First-principles data

Calculations on the V_Al-Ga_Al associate in 2H-aluminum nitride (charge -1, spin 1, about C1 symmetry, nucleus: N with 3 Al at 1.80 to 1.82 Å, 3.45 Å from the atom with the most spin) with PBEsol on HSE06 geometries yield an isotropic part of the nitrogen-14 hyperfine tensor of 3.21 MHz, a nitrogen-14 anisotropic hyperfine parameter (A∥ − a)/2 of 4.08 MHz, a ¹⁴N nuclear quadrupole coupling constant of 0.94 MHz and a Voronoi spin population of the atom of 0.186 electrons. Calculations on the Ga_Ge-Ga_Ge associate in argutite (germania) (charge 0, spin 1, about Cs symmetry, nucleus: O with 3 Ge at 1.89 to 1.90 Å, 2.61 Å from the atom with the most spin, mean of 2 alike) with DFT-HSE06 yield a smallest-magnitude principal value of the ¹⁷O hyperfine tensor of 0.31 MHz, an intermediate-magnitude principal value of the ¹⁷O hyperfine tensor of 0.60 MHz, a ¹⁷O A-tensor eigenvalue of largest magnitude of -8.04 MHz and a core-polarisation term of the isotropic ¹⁷O HFCC of 2.19 MHz. Calculations on La on Hf's site next to a vacancy of O in HfSiO4 (space group I41/amd) (charge -2, spin 1/2, about Cs symmetry, nucleus: O with 1 Si at 1.72 Å and 2 Hf at 2.07 to 2.19 Å, 4.34 Å from the atom with the most spin, mean of 2 alike) with r2SCAN on HSE06 geometries yield a ¹⁷O CQ of 2.28 MHz and a Voronoi spin population of the atom of 0.019 electrons. Calculations on an In atom (bonded to 5 O; 2.94 Å from the defect) at interstitial H (charge -1; as a hydroxyl; nearest metals In at 2.6 Å, In at 2.7 Å, In at 2.7 Å, In at 2.9 Å and In at 2.9 Å) in amorphous In2O3 with DFT-r2SCAN (remark: not checked against measurements; a learned potential made the glass; metals trap two of the electrons, and in HSE06 such forms are almost never as stable as charge +1; includes a lasting rearrangement of the glass; without the cell's charged background, about 0.2 eV higher per unit of positive charge; with the core hole its sign may differ) yield an In 1s XPS binding energy shift (initial-state approximation) referenced to the mean of all In sites in the defect-free film of 0.06 eV and an initial-state In 1s core-level shift (CLS) from the same atom's binding energy in the pristine structure of -0.02 eV. Calculations on a Cd_Nb center in B-niobium(V) oxide (space group C2/c) with DD-RSH-CAM yield a dNN(Cd–O) at q = -2 of 2.15 Å, a Cd off-site displacement, q = -2 of 0.15 Å, a dNN(Cd–O) at q = -3 of 2.13 Å and a Cd off-site displacement, q = -3 of 0.09 Å. With DFT-r2SCAN, we obtain for an O atom (bonded to 3 In and 1 Ga; 2.73 Å from the defect) at an O vacancy (charge +2; the missing O was bonded to 4 In; nearest metals In at 2.0 Å, In at 2.3 Å, In at 2.5 Å, In at 2.6 Å and In at 3.1 Å) in non-crystalline In–Ga–Zn oxide with [In]:[Ga]:[Zn] = 4:1:1 (remark: not checked against measurements; a learned potential made the glass; includes a lasting rearrangement of the glass; without the cell's charged background, about 0.2 eV higher per unit of positive charge; with the core hole its sign may differ) an O 1s XPS binding energy shift (initial-state approximation) referenced to the mean of all O sites in the defect-free film of 0.69 eV and an initial-state O 1s core-level shift (CLS) from the same atom's binding energy in the pristine structure of 0.36 eV. With RPBE on r2SCAN geometries, we obtain for Y diffusing by the vacancy mechanism in ditantalum nitride (space group P3̄1m) (on Ta's site, paired with a vacancy of Ta, rich limits set by the pure elements or spontaneous vacancies, ignoring other compounds) (remark: the same calculation in r2SCAN missed its lab check; diffusion in real samples may be far faster) a diffusion activation energy at the equilibrium vacancy concentration under Ta-rich conditions of 5.64 eV and a diffusion activation energy at the equilibrium vacancy concentration under N-rich conditions of 4.47 eV. Calculations on an O atom (neighbours Ga at 1.83 Å (which has 4 O), Zn at 1.97 Å (4 O), In at 2.10 Å (4 O); 3.11 Å from the defect) at an O vacancy holding one H (charge 0; as H on metal; the missing O was bonded to 1 In and 2 Ga; nearest metals Ga at 1.8 Å, Ga at 2.0 Å, In at 2.4 Å, Zn at 3.3 Å and In at 3.6 Å) in amorphous In-Ga-Zn oxide (In:Ga:Zn = 1:3:2) with LAK on r2SCAN geometries (remark: a learned potential made the glass; this form is never the stable one in HSE06) yield a local s spin magnetization inside the PAW sphere of 0.008 electrons and a np↑ − np↓ within the atomic PAW sphere of 0.063 electrons. Calculations on the gas-phase reaction Mo(MeCp)(CO)(NO) + C6H5OH → MoH(OC6H5)(MeCp)(CO)(NO) (second reactant: a molecular model of a phenolic hydroxyl; surface modeled: an oxidised carbon mask, or a resist) with r2SCAN-D4//ωB97X-D3(BJ) (remark: not checked against measurements; the path may end in a higher isomer of the product) yield a ΔH_rxn at 298 K of -123.5 kJ mol⁻¹. Calculations on the oxidation of the Si–Ge bond in the SiGe cluster model Si(GeH₃)(OH)₂-GeH₃ by H₂O₂ in aqueous solution (1 further explicit water, etchant at 1 mol/L, multistep oxidation) with LC-ωPBE-D3(BJ)/SMD//B3LYP-D4 (remark: this method missed its lab check; the change with temperature is unreliable; ωB97M-V's barriers for Ge and SiGe are far above those from measured etch rates) yield a common logarithm of the transition-state theory (TST) rate per bond per second in 1 molar etchant at 80 °C of -6.0. Calculations on an ordered monolayer of the phosphonic acid C18H39O3P (R-PO(OH)2 → RPO3H* + ½ H2, R = octadecyl) on clean Ir(111) with r2SCAN+rVV10 on rev-vdW-DF2 geometries (remark: this kind of calculation missed its lab check; at one density or more, a proton has passed between the heads, so the equation gives their average form) yield a coverage Γ of lowest E per molecule (tested at 3.93, 4.49 and 5.24) of 3.93 molecules/nm². Calculations on the etch step (*Si)2(*SiF)SiF + CF2(g) → (*Si)(*SiF)SiF-CF2-*Si (CF2 inserting into the Si-Si back bond) on silicon (100) surface in the 2×1 reconstruction with one fluorine atom at each end of every dimer (1.18 nm² cell) with r2SCAN+rVV10 yield a zero-point contribution to the activation barrier measured from the adsorbed reactant of 0.02 eV, a ZPE correction to the transition-state energy relative to the separated reactants of 0.06 eV, a vibrational zero-point correction to ΔE_ads of the unreacted molecule of 0.04 eV and a ZPE(product) − ZPE(separated reactants) of 0.10 eV.